Simulation summary

Calculations on As$_\text{Te}$ in NaAu$_{3}$TiTe$_{4}$ (space group P$\bar{4}$3m) (1 in 16) with r2SCAN meta-GGA yield a length of lattice vector a of 6.462 Å, an average distance from the dopant site to its 5 nearest neighbors of 2.554 Å and a volume change per atom of -1.059 %.
Calculations on the (11-20) surface of LaPdAs (space group P63/mmc) (6.5 Å film) with HSE06 hybrid DFT (remark: doubtful: this k-mesh is coarse for a metal) yield an ionisation energy of 3.81 eV.
Calculations on Mo2CoNi2Si4 (space group P-3m1) with optPBE-vdW (remark: doubtful: it includes the strain energy of another functional's geometry) yield an E$_{f}$ of -0.09 eV/atom.
With r2SCAN+rVV10, we obtain for As$_\text{Te}$ (site 1 of 3) in WMoSTe$_{3}$ (space group Cm) (1 in 12) a length of lattice vector a of 6.882 Å, a lattice parameter b of 27.32 Å, a lattice parameter c of 3.440 Å, an average distance from the dopant site to its 3 nearest neighbors of 2.551 Å and a volume change per atom of -2.222 %.
Calculations on Na substituting for Lu in M'-LuTaO4 (space group P2/c) (1 in 4) with mBEEF (remark: doubtful: it includes the strain energy of another functional's geometry) yield an energy of substitution of 9.25 eV.
Calculations on a (110)-oriented surface of Ti$_{2}$Pd$_{2}$InBi (space group I$\bar{4}$2d) (6.6 Å film) with MS1 yield a work function of 4.05 eV.
With DFT-LDA, we obtain for Se$_\text{Cl}$ (site 1 of 6) in KTcCl$_{3}$ (space group Cc) (1 in 24) (remark: doubtful: it includes the strain energy of another functional's geometry) an energy of substitution of 1.37 eV.
With HISS, we obtain for a 2D slab of VSn$_{3}$SSe$_{7}$ (space group Pm) (1 layer) a largest local spin magnetic moment μ$_{spin}$ of 1.515 μB.
With HSE06 hybrid DFT, we obtain for a (10$\bar{1}$0)-oriented surface of NiIn$_{6}$Bi$_{2}$ (space group P$\bar{6}$2m) (6.9 Å film) (remark: doubtful) a density of states within about 0.2 eV of the Fermi energy of 0.362 states/eV per atom.
Calculations on half-Heusler NaCdAs with HSE06 hybrid DFT (remark: doubtful: the gap is so narrow that the bands may be inverted) yield an electron effective mass m* of 0.02 m_0.
Calculations on ZrV$_{2}$Ge$_{2}$ (space group P4/mbm) with PET-OMat-S (machine-learned potential) yield a shear modulus (VRH average) of 74.87 GPa, a Young's modulus (Voigt–Reuss–Hill average) of 191.4 GPa, an elastic stiffness c11 of 243.8 GPa, an elastic stiffness c12 of 98.87 GPa, an elastic stiffness c13 of 99.85 GPa and an elastic stiffness c33 of 213.9 GPa.
With optPBE-vdW, we obtain for a neutral Ge interstitial in Sn2Ge3 (space group I41) (30-atom cell, Sn-rich) (remark: doubtful: it includes the strain energy of another functional's geometry) a defect formation energy of 2.83 eV.